Simulation summary

Within PW6B95-D3(BJ)//ωB97X-D3(BJ), the product complex of the gas-phase ligand exchange Al(CH3CH(CH3)O)(CH3)2 + Ga(CH3)3 → Al(CH3)3 + Ga(CH3CH(CH3)O)(CH3)2 (singlet) (remark: not checked against measurements) is found to have a ΔH(298 K) relative to separated reactants of -107.7 kJ mol⁻¹.
Within r2SCAN on r2SCAN+rVV10 geometries, a C atom (in C2H5O; bonded to 2 H, O and C) of reacted EtOH (split into C2H5O (on Y) and H (on O)) on C-type (bixbyite) Y₂O₃(111) without adsorbates (surface concentration Γ = 0.52 nm⁻²) (remark: other products may be lower) is found to have a C Bader charge (ground state) of 0.61 e, a Bader charge of C with the core hole (hole charge included) of -0.53 e and a Bader electrons gained by the adsorbate upon core-hole creation (overestimates the charge transfer) of 0.14.
Within ωB97M-V/SMD//B3LYP-D4 with no outer waters, [Hf(C₉H₆NO)(OH)₅]2− in water (pentagonal bipyramidal, singlet, ligand bound by 1 phenolic O and 1 ring N; ligand, in any protonation state: 8-hydroxyquinolinate) is found to have a highest occupied molecular orbital (HOMO) energy of -7.550 eV, a lowest unoccupied molecular orbital (LUMO) energy (state may be diffuse) of 0.429 eV, a solvation energy ΔE_solv in implicit solvent of -861.6 kJ mol⁻¹ and a dipole moment in the center-of-mass frame of 17.69 D.
Within HSE06-D3(BJ) on r2SCAN+rVV10 geometries, a bilayer of WSSe (Se-W-S from the bottom) on WSSe (S-W-Se from the bottom) in AbA AbA stacking (layers pressed together at 2 GPa, registry given from bottom to top, anions as capital letters) (remark: not checked against measurements; sensitive to the layer spacing, which this method didn't relax) is found to have a GSFE (enthalpy) w.r.t. AbA BcB stacking of 191.81 meV per unit cell.
W on Hf's site next to a vacancy of O in monoclinic HfO2 (P21/c) (charge +2, spin 1, on the O site with 3 Hf at a mean 2.08 Å, about C1 symmetry, nucleus: O with 1 W at 2.02 Å and 3 Hf at 2.19 to 2.32 Å, 2.02 Å from the atom with the most spin) was studied in HSE06, where its ¹⁷O A-tensor eigenvalue of smallest magnitude equals 1.54 MHz, its ¹⁷O A-tensor eigenvalue of intermediate magnitude equals -5.96 MHz, its ¹⁷O principal hyperfine coupling constant (largest in magnitude) equals -7.76 MHz and its core-polarization contribution to the ¹⁷O isotropic hyperfine coupling constant equals 2.38 MHz.
Within HSE06 on r2SCAN geometries, a Zn atom (bonded to 4 O; 3.98 Å from the defect) at an O vacancy (charge +2; the missing O was bonded to 1 In and 3 Zn; nearest metals Zn at 2.0 Å, Zn at 2.1 Å, Zn at 2.5 Å, In at 2.8 Å and In at 2.9 Å) in amorphous In-Zn mixed oxide with a molar In-to-Zn ratio of 1:2 (remark: such values missed their lab check; a learned potential made the glass; includes a lasting rearrangement of the glass) is found to have a ⁶⁷Zn quadrupolar coupling constant C_Q of 25.3 MHz.
vacant O site in amorphous Ga–Zn oxide (Ga:Zn = 1:1) (162-atom supercell, sample 5, EF at the CBM, referenced to ½O₂) was studied in HSE06 (relaxed in HSE06) (remark: a learned potential made the glass; not checked against measurements), where its E_form (q = +2, most stable site) equals 3.35 eV.
Within G0W0@ωB97X-D3(BJ)//ωB97X-D3(BJ), gaseous SiCl2(NMe2)2 (name: dichlorobis(dimethylamino)silane) is found to have a BE of occupied level 7 (levels counted from the highest, degeneracies grouped) of 13.6 eV, a BE of occupied level 8 (levels counted from the highest, degeneracies grouped) of 14.1 eV, a BE of occupied level 9 (levels counted from the highest, degeneracies grouped) of 15.1 eV, a BE of occupied level 10 (levels counted from the highest, degeneracies grouped) of 15.3 eV, a BE of occupied level 11 (levels counted from the highest, degeneracies grouped) of 15.8 eV and a BE of occupied level 12 (levels counted from the highest, degeneracies grouped) of 16.1 eV.
Zr single atom + V_S(top) in free-standing 1T-TiS₂ monolayer was studied in r2SCAN+rVV10 (remark: not checked against measurements; the atom pulls one of the sheet's from its place; assumes that the spin changes freely; a lower state that displaces an atom of the sheet isn't counted), where its activation energy for penetration of the sheet from its lowest-energy site equals 1.30 eV.
Vanadium (V, which isn't a vacancy) on Ga's site in beta-Ga2O3 (C2/m) (charge +1, spin 1/2, on the Ga site with 6 O at a mean 2.00 Å, about Cs symmetry, nucleus: V with 6 O at 1.87 to 2.07 Å, part of the defect and with the most spin) was studied in HSE06 (remark: transition-metal guests' couplings missed their lab check; the orbital term is left out, and may be large), where its ⁵¹V HFC tensor eigenvalue with the smallest absolute value equals 29.8 MHz, its middle ⁵¹V HFC tensor eigenvalue (sorted by absolute value) equals -33.8 MHz, its A(⁵¹V) principal value (largest in magnitude) equals -330 MHz and its core-electron contribution to the ⁵¹V Fermi contact coupling equals -254 MHz.
Within PBEsol on rescaled r2SCAN geometries, the substitutional Ru-Ru pair on Mo sites in Mo (Im3̄m, no. 229) (108-atom host supercell) (remark: not checked against measurements; only an order of magnitude, with no vibrational entropy) is found to have a log₁₀ K_pair at 100 °C (dilute-limit equilibrium ratio of pair concentration to the product of isolated-solute concentrations, all per host atom) of 2.1 and a log₁₀ K_pair at 400 °C (dilute-limit equilibrium ratio of pair concentration to the product of isolated-solute concentrations, all per host atom) of 1.5.
An In atom (bonded to 5 O; to 6 O without the defect; 2.82 Å from the defect) at interstitial H (charge -1; as H on metal; nearest metals In at 1.8 Å, In at 2.2 Å, In at 2.8 Å, Ga at 3.6 Å and In at 3.6 Å) in amorphous In-Ga-Zn oxide (In:Ga:Zn = 3:1:1) was studied in r2SCAN (remark: such values missed their lab check, which had only other elements; a learned potential made the glass; the structure isn't a minimum in HSE06; usually not the lowest form at this charge; includes a lasting rearrangement of the glass), where its ¹¹⁵In nuclear quadrupole coupling constant (C_Q) equals 337 MHz and its asymmetry parameter of the nuclear quadrupole interaction equals 0.71.
One impact of a neutral 25 eV Ar atom on clean Si(100)-p(2×2) with buckled dimers (impact at θi = 55°, aimed 0.80 Å off the topmost Si and 1.31 Å off Si lying 1.4 Å below the top, slab held at 0 K, depths counted downward from the highest host atom, negative above it) was studied in r2SCAN molecular dynamics (remark: one trajectory, not a mean), where its ΔE_pot at 537.3 fs equals 5.67 eV.
The Si–Ca complex (Si_Al–Ca_Al) in alpha-Al₂O₃ (R3̄c, no. 167) (charge 0, atom: O with 1 Si at 1.83 Å, 2 Al at 1.84 to 1.90 Å and 1 Ca at 2.33 Å, 1.8 Å from the defect) was studied in HSE06 ΔSCF on r2SCAN geometries (remark: such values missed their lab check), where its O 1s core-level shift relative to the perfect crystal equals -0.04 eV.
Within ωB97X-D3(BJ), the product complex (PC) for the abstraction HfF₄(g) + SiCl₃(g) → HfF₃(g) + SiCl₃F(g) (S = 1/2) is found to have an integrated spin density on the atoms of reactant 1 of 0.04.
interstitial O near a-SiO₂ on a-InGaZnO₄, model 2 (within amorphous SiO₂, 1.9 Å off interface 2, attached to 1 O in charge state q = +1, to 1 In and 1 Si in charge state q = -2) was studied in r2SCAN (remark: one site in one model; includes a wider rearrangement of the stack; the defect moves or rebonds away from this site; not converged with the cell's size; the same calculation in HSE06 missed its lab check), where its effective correlation energy U for defect charge q = 0 equals 0.68 eV and its effective correlation energy U for defect charge q = -1 equals -0.74 eV.
C on Ge's site next to S on Ge's site in diamond-cubic Ge (Fd-3m) (net spin 1 μB at charge +1 and 0 μB at charge 0) was studied in r2SCAN (remark: such barriers missed their lab check, and real ones can be far lower), where its height of the crossing point above the initial-state minimum in the configuration coordinate diagram, electron capture at q = +1 equals 0.27 eV, its Marcus barrier for conduction-band electron capture by the +1 charge state equals 0.27 eV and its activation barrier for capture of a hole at charge 0, Marcus model equals 0.00 eV.
the aqueous cleavage of the Si-N bond of SiF2-NH in the ring SiF2NH(SiH2NH)3 (a cluster model of silicon nitride) by OH⁻ (3 further explicit waters, etchant at 1 mol/L, associative path) was studied in LC-ωPBE-D3(BJ)/SMD//B3LYP-D4 (remark: this method missed its lab check), where its complexation free energy at 25 °C (reactant complex minus separated reactants) equals 33.0 kJ mol⁻¹, its Gibbs free energy of the first transition state (Si-O bond formation) relative to the separated reactants at 25 °C equals 50.4 kJ mol⁻¹, its relative free energy ΔG of the adduct IM1 at 25 °C (separated reactants taken as zero) equals 36.8 kJ mol⁻¹, its ΔG(IM2) relative to isolated reactants (adduct, T = 25 °C) equals -40.7 kJ mol⁻¹, its Gibbs free energy change for forming the third intermediate (adduct) from the isolated reactants at 25 °C equals 10.9 kJ mol⁻¹ and its TS4 free energy referenced to the infinitely separated reactants (Si–N bond rupture and H transfer, 25 °C) equals 17.7 kJ mol⁻¹.
RuSi (Pm3̄m, no. 221) (compression ∥ [111], all other σij = 0) was studied in r2SCAN (remark: past the first instability in r2SCAN), where its ρv² of the softest acoustic phonon as q → 0 (compressive strain ε = 12%) equals 85.2 GPa, its ρv² of the softest acoustic phonon as q → 0 (compressive strain ε = 20%) equals -26.4 GPa and its ρv² of the softest acoustic phonon as q → 0 (compressive strain ε = 30%) equals -365.9 GPa.
Within r2SCAN with semicore states, an In atom (bonded to 6 O at 2.07 to 2.23 Å) (the lower in coupling of 2 such) in amorphous phase of In-Ga-Zn-O with 2:1:1 cation stoichiometry (melt-quench model no. 8, without defects) (remark: such values missed their lab check, which had only other elements; a learned potential made the glass) is found to have a ¹¹⁵In nuclear quadrupole coupling constant (C_Q) of -156 MHz.
the elementary step SiClI* → SiI* + Cl* at the Co/Si-terminated (110) surface of CoSi₂ was studied in harmonic transition-state theory on RPBE//rev-vdW-DF2 (remark: the barrier may be too low, as DFT didn't follow the whole path), where its log10 of the forward rate constant in s⁻¹ at 200 °C equals 7.5, its log10 of the forward rate constant in s⁻¹ at 300 °C equals 8.4, its log10 of the forward rate constant in s⁻¹ at 400 °C equals 9.0 and its 300 °C reverse rate constant per site at unit coverages, log10(k/s⁻¹) equals 5.5.
Within PBEsol ΔSCF on HSE06 geometries, an N atom (bonded to 1 H at 1.05 Å, 1 N at 1.52 Å and 2 Si at 1.92 to 1.96 Å; 1.5 Å from the defect's centre; 2.2 Å into the amorphous Si3N4 from the interface at the metal face (0001) of Al0.25Ga0.75N) at an N dangling bond (backed by two Si and one Ga) (charge +1; 1.4 Å into the amorphous Si3N4 from the interface at the metal face (0001) of Al0.25Ga0.75N) in a stack of Si3N4 on the polar faces of Al0.25Ga0.75N (remark: atoms' shifts narrowly missed their lab check; one small model of the interface; includes this model's interface dipole) is found to have a N 1s core-level shift relative to the mean binding energy inside defect-free Al₀.₂₅Ga₀.₇₅N of 3.42 eV, an initial-state part of ΔEB(N 1s) w.r.t. the mean EB of interior sites in Al₀.₂₅Ga₀.₇₅N with the defect absent of 3.04 eV and a contribution of final-state effects to the nitrogen 1s XPS peak shift from the mean position inside the Al₀.₂₅Ga₀.₇₅N without the defect of 0.38 eV.
An O atom (bonded to 2 In and 2 Zn; 2.81 Å from the defect) at interstitial H (charge -1; as H on metal; nearest metals Zn at 1.7 Å, Ga at 1.8 Å, In at 2.6 Å, Ga at 3.0 Å and Zn at 3.0 Å) in amorphous phase of In-Ga-Zn-O with 2:1:3 cation stoichiometry was studied in r2SCAN (remark: such values missed their lab check; a learned potential made the glass; usually not the lowest form at this charge), where its electric quadrupole coupling constant C_Q of the O-17 nucleus equals -3.17 MHz and its asymmetry parameter of the nuclear quadrupole interaction equals 0.57.
Within a mean-field microkinetic model on RPBE//rev-vdW-DF2 (worse than guessing on published processes), thermal ALD of RhAl on Al/Rh-terminated RhAl(110) from RhCp(CO)2, then Al(CH3CH(CH2)CH3)3 (doses: 10 Pa for 2 s then 100 Pa for 10 s, with 5 s purges) (remark: this model missed its lab check; the model has no sink for the precursor's carbon, so any that stays limits growth; no growth of RhAl; that may be false, as this functional puts deposition too far uphill) is found to have a net Al loading per cycle at T = 100 °C of 0.00 atoms/nm² and a net Rh loading per cycle at T = 100 °C of 0.00 atoms/nm².